PBE0-D3(BJ) run on the gas-phase reaction RhCp(CO)(PH3) → RhCp(PH3) + CO finished: Rh-C bond length to the leaving ligand in the reactant = 1.823 Å, total Wiberg-Mayer bond order to the dissociating ligand = 1.13, relaxed force constant of the breaking bond = 367 N/m, Bader charge of the leaving ligand in the reactant = -0.22 e, unrelaxed electronic dissociation energy = 272 kJ mol⁻¹
PBE0-D3(BJ) run on gas-phase reaction RhCp(CO)(PEt3) → RhCp(PEt3) + CO finished: Rh-C bond length to the leaving ligand in the reactant = 1.808 Å, total Wiberg-Mayer bond order to the dissociating ligand = 1.20, relaxed force constant of the breaking bond = 391 N/m, Bader charge of the leaving ligand in the reactant = -0.26 e, unrelaxed electronic dissociation energy = 296 kJ mol⁻¹
PBE0-D3(BJ) run on the gas-phase reaction RhCp(CO)(NCMe) → RhCp(NCMe) + CO, NCMe: acetonitrile finished: Rh-C bond length to the leaving ligand in the reactant = 1.819 Å, total Wiberg-Mayer bond order to the dissociating ligand = 1.17, relaxed force constant of the breaking bond = 359 N/m, Bader charge of the leaving ligand in the reactant = -0.21 e, unrelaxed electronic dissociation energy = 250 kJ mol⁻¹